Rb2TeSe2 (space group Cmc21) by r2SCAN+rVV10 => net magnetization 0.00 Bohr magnetons per atom
TaFeB3 (space group Cmcm) by r2SCAN meta-GGA => net magnetization 0.00 Bohr magnetons per atom
Ti$_2$NbB$_4$ (space group Immm) by r2SCAN meta-GGA => net magnetization 0.00 Bohr magnetons per atom
O3-NaScO$_2$ by revTPSS => net magnetization 0.00 Bohr magnetons per atom
monoclinic LiYO$_2$ by HSE06 hybrid DFT => net magnetization 0.00 Bohr magnetons per atom
perovskite RbUO$_3$ by r2SCAN meta-GGA => net magnetization 0.00 Bohr magnetons per atom
Nb$_2$Cr$_2$C$_3$ (space group C2/m) by r2SCAN meta-GGA => net magnetization 0.00 Bohr magnetons per atom
Si3P4 (space group I-42m) by r2SCAN meta-GGA => net magnetization 0.00 Bohr magnetons per atom
Li$_4$Fe$_7$O$_{12}$ (space group C2/m) by r2SCAN+U => net magnetization 0.00 Bohr magnetons per atom
Ca$_3$Ni$_7$B$_2$ (space group P6$_3$/mmc) by r2SCAN meta-GGA => net magnetization 0.00 Bohr magnetons per atom
HfNb$_3$ (space group Immm) by r2SCAN meta-GGA => net magnetization 0.00 Bohr magnetons per atom
ZrIn$_3$ (space group I4/mmm) by r2SCAN meta-GGA => net magnetization 0.00 Bohr magnetons per atom